DFT results

When tin at the antimony position (SnSb) in Au4Ba2Ga3Sb [No. 115] (1 of 4 replaced) is calculated with r2SCAN, the electronic density of states near the Fermi level (within about 0.4 eV) is 0.455 states/eV per atom.
When a neutral Ag vacancy (next to 8 Ag, 3 Mg and 1 Y) in MgYAg6 [C2/m] (32-atom cell) is calculated with EV93, the electronic density of states near the Fermi level (within about 0.4 eV) is 0.411 states/eV per atom.
We ran r2SCAN on a neutral copper-site vacancy (VCu) in CuGe2Ni5 [No. 55] (simulation box of 32 atoms) and found that its electronic density of states near the Fermi level (within about 0.4 eV) is 0.493 states/eV per atom.
When N substituting for C (next to 3 Si and 1 W) in WSi5C6 [P2] (1 in 12) is calculated with r2SCAN, the electronic density of states near the Fermi level (within about 0.4 eV) is 0.395 states/eV per atom.
When Fe2O9Sr3Zr [No. 164] is calculated with r2SCAN, the electronic density of states near the Fermi level (within about 0.4 eV) is 0.083 states/eV per atom, the spin polarisation of the electronic states near the Fermi level is 70.88 % and the max. atomic spin moment ms is 3.360 μB.
We ran r2SCAN+SOC on CuLi5 [No. 38] and found that its electronic density of states near the Fermi level (within about 0.4 eV) is 0.377 states/eV per atom.
We ran optB88-vdW on a neutral zinc-on-antimony antisite (ZnSb) in Rh4SbZn3 [No. 139] (simulation box of 32 atoms) and found that its electronic density of states near the Fermi level (within about 0.4 eV) is 0.332 states/eV per atom.
When Al2EuGa2 [No. 139] is calculated with PBEsol, the electronic density of states near the Fermi level (within about 0.4 eV) is 0.849 states/eV per atom, the spin polarisation of the electronic states near the Fermi level is 60.65 % and the max. atomic spin moment ms is 6.794 μB.
We ran HSE06 on neutral interstitial bismuth (Bi_i) in Bi2NiO6 [No. 58] (simulation box of 36 atoms) and found that its electronic density of states near the Fermi level (within about 0.4 eV) is 0.120 states/eV per atom.
We ran BEEF-vdW on tin at the antimony position (SnSb) in AuInNi2Sb [No. 156] (1 of 6 replaced) and found that its electronic density of states near the Fermi level (within about 0.4 eV) is 0.489 states/eV per atom.
When Co4InO8 [No. 216] is calculated with r2SCAN, the electronic density of states near the Fermi level (within about 0.4 eV) is 0.742 states/eV per atom, the spin polarisation of the electronic states near the Fermi level is -44.11 % and the max. atomic spin moment ms is 0.181 μB.
We ran HSE06 on Rh4RuV3 [No. 38] (remark: doubtful: the cells may be in different spin or electronic states, so their differences needn't come from the stated change) and found that its electronic density of states near the Fermi level (within about 0.4 eV) is 0.595 states/eV per atom.